DFT results

compound & symmetry & case & theory & remark & closest Cl-Ti contact [Å] & closest Cl-Al contact [Å] & Cl–vacancy distance (vacancy on the nearest ideal Al site) [Å] \\
\hline
TiAl & P4/mmm & one Cl atom captured by the Ti monovacancy, 4 Ti and 4 Al around Cl, with one Al hop giving V_Al + Al_Ti & r2SCAN & run without spin, though r2SCAN would give the crystal moments & 2.43 & 2.99 & 0.78 \\